Q: What does GGA-PBEsol give for yttrium niobate [P2/c] (starting from a monoclinic Pc cell)?
A: The formation energy per atom is -3.30 eV atom⁻¹.

Q: What does PET-MAD-S 1.6 (machine-learned potential) give for C2Ge2PbSi3 [P3m1]?
A: The formation energy per atom is 0.21 eV atom⁻¹.

Task: estimate the PBE+D3(BJ) result for Mo2Se3Te [P3m1].
Answer: formation energy per atom -0.56 eV atom⁻¹

Q: What does GGA-PBE give for a sheet of ScTeCl?
A: The formation energy per atom is -1.43 eV atom⁻¹.

Task: estimate the GGA-PBEsol result for GeO6Si2 [C2] (remark: doubtful: it includes the strain energy of another functional's geometry).
Answer: formation energy per atom -2.48 eV atom⁻¹

Q: What does vdW-DF-C09 give for La2Mg3Cd5 [Amm2]?
A: The formation energy per atom is -0.16 eV atom⁻¹.

Task: estimate the PET-OMAD-S (machine-learned potential) result for aluminum antimonide [Cmcm].
Answer: formation energy per atom 0.04 eV atom⁻¹
When AlSb (F-43m) is measured, the formation enthalpy is -50.4 kJ/mol (298 K).

Q: What does LDA give for ReSSe [P-6m2] (remark: doubtful: it includes the strain energy of another functional's geometry)?
A: The formation energy per atom is -0.30 eV atom⁻¹.

Task: estimate the LDA result for Ag5CoSn2 [Pmm2].
Answer: formation energy per atom 0.08 eV atom⁻¹

Q: What does LDA give for Hf2Pt3Se10 [P-3m1] (remark: doubtful: it includes the strain energy of another functional's geometry)?
A: The formation energy per atom is -0.77 eV atom⁻¹.

Q: What does GGA-PBEsol give for FeNiW6 [Pm-3] (remark: doubtful: it includes the strain energy of another functional's geometry)?
A: The formation energy per atom is 0.13 eV atom⁻¹.

Task: estimate the GGA-PBEsol result for AsGa3InSb3 [Amm2].
Answer: formation energy per atom -0.11 eV atom⁻¹

Task: estimate the PET-MAD-S 1.6 (machine-learned potential) result for N3Nb2Ta [P3m1].
Answer: formation energy per atom -0.93 eV atom⁻¹

Task: estimate the PET-MAD-S 1.6 (machine-learned potential) result for HgSe2Zn [P6_3mc].
Answer: formation energy per atom -0.53 eV atom⁻¹

Q: What does GGA-PBE give for a freestanding sheet of Hf3NbSe8?
A: The formation energy per atom is -1.23 eV atom⁻¹.

Q: What does LDA give for PdSi8Ti7 [Pm] (remark: doubtful: it includes the strain energy of another functional's geometry)?
A: The formation energy per atom is -0.75 eV atom⁻¹.

Q: What does LDA give for Se3Si2Te3Zn2 [Cm]?
A: The formation energy per atom is -0.11 eV atom⁻¹.

Task: estimate the r²SCAN result for MoS4Ta [Pm] (remark: doubtful: it includes the strain energy of another functional's geometry).
Answer: formation energy per atom -1.10 eV atom⁻¹

Q: What does PET-OMat-S (machine-learned potential) give for Ag5Br2N [R-3m]?
A: The formation energy per atom is 0.26 eV atom⁻¹.

Q: What does r²SCAN give for GeO7Sc2Si [Cm]?
A: The formation energy per atom is -3.10 eV atom⁻¹.

Task: estimate the LAK result for WAsF [P-6m2] (remark: doubtful: it includes the strain energy of another functional's geometry).
Answer: formation energy per atom -0.40 eV atom⁻¹

Task: estimate the PET-MAD-S 1.6+D3(BJ) (machine-learned potential) result for BiS3Sb [R3m].
Answer: formation energy per atom -0.41 eV atom⁻¹

Q: What does MACE-MPA-0 (machine-learned potential) give for La2O5Re [P4/n]?
A: The formation energy per atom is -2.99 eV atom⁻¹.

Task: estimate the GGA-PBEsol result for CdHgTe3Zn [Cm].
Answer: formation energy per atom -0.30 eV atom⁻¹

Task: estimate the GGA-PBE result for CGeNbTi [R3m] (remark: doubtful: it includes the strain energy of another functional's geometry).
Answer: formation energy per atom -0.63 eV atom⁻¹

Task: estimate the GGA-PBEsol result for AlInS3 [R32].
Answer: formation energy per atom -0.81 eV atom⁻¹

Task: estimate the vdW-DF-cx result for Al2GaInO6 [Cm] (remark: doubtful: it includes the strain energy of another functional's geometry).
Answer: formation energy per atom -2.42 eV atom⁻¹

Task: estimate the PET-OMAD-S (machine-learned potential) result for BaSrPt2As2 [P-3m1].
Answer: formation energy per atom -0.96 eV atom⁻¹

Q: What does TPSS give for AuCu2Sn [Ama2] (remark: doubtful: it includes the strain energy of another functional's geometry)?
A: The formation energy per atom is -0.02 eV atom⁻¹.

Task: estimate the PBE+D3 result for SnZnO2 [P3m1] (remark: doubtful: it includes the strain energy of another functional's geometry).
Answer: formation energy per atom -1.16 eV atom⁻¹

Q: What does MACE-MPA-0 (machine-learned potential) give for Ba3HfO9SnZr [Amm2]?
A: The formation energy per atom is -3.08 eV atom⁻¹.

Q: What does LDA give for AsLi2Na [Fm-3m]?
A: The formation energy per atom is -0.65 eV atom⁻¹.